{"compound": "MgTi2O2(AsO4)2", "space_group": "P21/c", "method": "DD-r2SCANH with spin-orbit coupling", "calculated energy band gap [eV]": 6.43}
{"compound": "Rb3Pt2Ag", "space_group": "Ibam", "method": "r2SCAN+rVV10", "calculated energy band gap [eV]": 1.20}
{"compound": "GaAl2P3", "space_group": "Cmc21", "method": "r2SCANh", "calculated energy band gap [eV]": 2.51}
{"compound": "K2PdH4", "space_group": "I4/mmm", "method": "r2SCAN meta-GGA", "calculated energy band gap [eV]": 3.05}
{"compound": "ZrTi2Ru", "space_group": "P4/nmm", "method": "r2SCAN meta-GGA", "calculated energy band gap [eV]": 0.00}
{"compound": "RbMo3Te3", "space_group": "P63/m", "method": "r2SCAN+rVV10", "calculated energy band gap [eV]": 0.00}
{"compound": "AlSiO2(PO4)", "space_group": "I222", "method": "GGA-PBE", "calculated energy band gap [eV]": 5.33}
{"compound": "sodium peroxide (Na2O2)", "space_group": "P-62m", "method": "r2SCANh", "calculated energy band gap [eV]": 3.60}